At the HSE06 hybrid DFT level, tetragonal Cs4 Sn1 Te4 in I4̄2m shows a calculated band gap of 2.41 eV. According to r2SCANh, monoclinic Hf1 Na2 S3 in C2/m has a width of the voltage window against Na of 2.10 V.